First-principles data

[DFT-r2SCAN] monoclinic As2 Pt1 Sr2(20-1) surface (space group C2/m, #12): specific surface energy = 0.57 J/m2
[DFT-r2SCAN] trigonal As2 Te1 Y3(10-13) surface (space group P-3m1, #164): specific surface energy = 0.78 J/m2
[DFT-r2SCAN] rhombohedral Co2 Fe7 Lu3(11-26) surface (space group R-3m, #166): specific surface energy = 1.94 J/m2
[r²SCAN+rVV10] monoclinic As3 Sb1 Sn2 Zn2(11-1) surface (space group C2, #5): specific surface energy = 0.74 J/m2
[DFT-r2SCAN] monoclinic B2 S4 Sr1(001) surface (space group P2₁/c, #14): specific surface energy = 0.39 J/m2
[DFT-r2SCAN] ScTi2N3 (space group P-3m1), (10-12) surface: specific surface energy = 1.46 J/m2
[DFT-r2SCAN] Sc2B3C2 (space group Cmmm), (111) surface: specific surface energy = 1.50 J/m2
[DFT-r2SCAN] orthorhombic Au3 Ga8 Tb3(011) surface (space group Immm, #71): specific surface energy = 1.03 J/m2
[DFT-r2SCAN] orthorhombic N3 O1 Zr4(130) surface (space group Cmmm, #65): specific surface energy = 1.93 J/m2
[DFT-r2SCAN] monoclinic Al4 Cd1 O7(100) surface (space group C2/c, #15): specific surface energy = 1.35 J/m2
[r²SCAN+rVV10] trigonal Ba1 Sn2(0001) surface (space group P-3m1, #164): specific surface energy = 0.80 J/m2
[r²SCAN+rVV10] rhombohedral Hg1 In1 P1 Se1(01-18) surface (space group R3m, #160): specific surface energy = 0.58 J/m2
[DFT-r2SCAN] tetragonal Na3 O4 Pa1(100) surface (space group I4/mmm, #139): specific surface energy = 0.67 J/m2
[DFT-r2SCAN] tetragonal Al3 As2 Cu1 Te2(001) surface (space group P-4m2, #115) (remark: may be polar): specific surface energy = 1.03 J/m2
[DFT-r2SCAN] monoclinic Al1 Cd1 Cu1 Te3(100) surface (space group Cm, #8) (remark: may be polar): specific surface energy = 0.37 J/m2
[DFT-r2SCAN] tetragonal Al3 Fe4 Si1(001) surface (space group I4/mmm, #139): specific surface energy = 2.20 J/m2
[DFT-r2SCAN] tetragonal Mo4 Ta1(107) surface (space group I4/mmm, #139): specific surface energy = 3.26 J/m2
[r²SCAN+rVV10] Bi2SbTe3 (space group P-3m1), (0001) surface: specific surface energy = 0.16 J/m2
[DFT-r2SCAN] tetragonal Hf1 O4 Sr2(100) surface (space group P4₂/ncm, #138): specific surface energy = 1.13 J/m2
[DFT-r2SCAN] hexagonal Fe3 Ge1 Ta2(20-21) surface (space group P6₃/mmc, #194): specific surface energy = 2.60 J/m2
[DFT-r2SCAN] trigonal O6 Sn1 Sr1 Te1(10-11) surface (space group P312, #149) (remark: may be polar): specific surface energy = 1.06 J/m2
[DFT-r2SCAN] orthorhombic Ga2 Ge1 Pr2(010) surface (space group Cmcm, #63): specific surface energy = 0.71 J/m2
[DFT-r2SCAN] Pm3Nb2N6 (space group I4/mmm), (103) surface: specific surface energy = 1.53 J/m2
[DFT-r2SCAN] tetragonal As1 In2 Pd8(100) surface (space group P4/mmm, #123): specific surface energy = 1.42 J/m2
[DFT-r2SCAN] cubic Rh6 Si1 Tb2(331) surface (space group Fm-3m, #225): specific surface energy = 2.06 J/m2
[DFT-r2SCAN] hexagonal Mg1 N3 Ta2(11-20) surface (space group P6₃/mcm, #193): specific surface energy = 2.38 J/m2
[DFT-r2SCAN] TiTaN (space group P3m1), (0001) surface: specific surface energy = 3.03 J/m2
[DFT-r2SCAN] orthorhombic As1 Fe1 Ta1(101) surface (space group Pnma, #62): specific surface energy = 1.83 J/m2
[DFT-r2SCAN] trigonal Nb4 O15 Sr5(0001) surface (space group P-3c1, #165): specific surface energy = 0.78 J/m2
[DFT-r2SCAN] orthorhombic Pt1 Sn1 Te1(010) surface (space group Pca2₁, #29): specific surface energy = 0.51 J/m2
[r²SCAN+rVV10] Cd(OH)Cl (space group P63mc), (10-12) surface (remark: perhaps lowered by a distortion): specific surface energy = 0.63 J/m2
[r²SCAN+D4] monoclinic Ac1 Se3 Si1(100) surface (space group P2₁/c, #14): specific surface energy = 0.52 J/m2